{"formula": "ordered CdTe₀.₅S₀.₅", "sg": "P3m1", "xc": "r²SCAN+rVV10", "net magnetic moment μ [μB/atom]": 0.0}
{"formula": "Bi₂Pb₄Se₇", "sg": "R3̄m", "xc": "DFT (r2SCAN)", "net magnetic moment μ [μB/atom]": 0.0}
{"formula": "HfZn₈Ag₁₆Si₇O₃₂", "sg": "P1", "xc": "r²SCANh", "net magnetic moment μ [μB/atom]": 0.0}
{"formula": "Hg₂CuBSe₄", "sg": "I4̄", "xc": "r²SCAN+rVV10", "net magnetic moment μ [μB/atom]": 0.0}